First-principles data

According to PET-OMat-S (machine-learned potential), a neutral Pd monovacancy (V_Pd) in CoPdNi (space group P3m1, trigonal) (relative to the pure elements, supercell of 27 atoms) has a formation energy of 1.2 eV.
According to MACE-MPA-0 (machine-learned potential), neutral H in an interstitial position (H_i) in Sn3Si3Ge10 (space group Imm2, orthorhombic) (relative to the pure elements, supercell of 32 atoms) has a formation energy of 0.8 eV.